Calculated properties

Crystal & Symmetry & System & Method & Remark & Formation energy [eV] \\
\hline
Cs2RhF4Cl2 & I4/mmm & neutral Cs vacancy, 36-atom cell, from the pure elements & PET-OMat-S+D3(BJ) (machine-learned potential) & - & 5.13 \\
Ca4GeSe5 & I4 & neutral fluorine interstitial (F(i)), 30-site supercell, all Δμ = 0 relative to the elemental phases & SevenNet-l3i5 (machine-learned potential) & - & -2.81 \\
Ni2Se3 & R-3c & neutral Se vacancy, 30-atom cell, Ni-rich & hybrid DFT (HSE06) & doubtful: it includes the strain energy of another functional's geometry & 0.30 \\
CaCoMnGe2 & I-4m2 & neutral cobalt vacancy (V(Co)), 25-site supercell, all Δμ = 0 relative to the elemental phases & hybrid DFT (HSE06) & doubtful: it includes the strain energy of another functional's geometry & 1.18 \\
HfWO5 & C2/m & neutral xenon interstitial (Xe(i)), 28-site supercell, all Δμ = 0 relative to the elemental phases & DFT (PBEsol) & - & 2.94 \\
GaAl3N3Sb & - & neutral aluminum vacancy (V(Al)) (site 3 of 3) in a sheet, 32-site supercell, all Δμ = 0 relative to the elemental phases & DFT (PBEsol) & - & 7.41 \\
Sr2ZnGa4Ge3 & P-4m2 & neutral antisite germanium on the gallium sublattice (Ge(Ga)) (site 3 of 3), 30-site supercell, all Δμ = 0 relative to the elemental phases & DFT (PBEsol) & - & 0.24 \\
ordered In0.2Ga0.8N & Cm & neutral gallium vacancy (V(Ga)) (site 3 of 4), 30-site supercell, all Δμ = 0 relative to the elemental phases & SOGGA & doubtful: it includes the strain energy of another functional's geometry & 7.50 \\
RhGaSe3 & - & neutral gallium vacancy (V(Ga)) in a sheet, 20-site supercell, all Δμ = 0 relative to the elemental phases & DFT (PBEsol) & - & 2.64 \\
Zr4GaSnN2 & P-6m2 & neutral tin vacancy (V(Sn)), 32-site supercell, all Δμ = 0 relative to the elemental phases & AM05 & doubtful: it includes the strain energy of another functional's geometry & 2.56 \\
CdHg6Te7 & Cm & neutral tellurium vacancy (V(Te)) (site 7 of 7), 42-site supercell, all Δμ = 0 relative to the elemental phases & SevenNet-l3i5 (machine-learned potential) & doubtful & 1.23 \\
Sc2Pd2Ga & Immm & neutral palladium vacancy (V(Pd)), 30-site supercell, all Δμ = 0 relative to the elemental phases & PET-OMAD-S (machine-learned potential) & - & 2.15 \\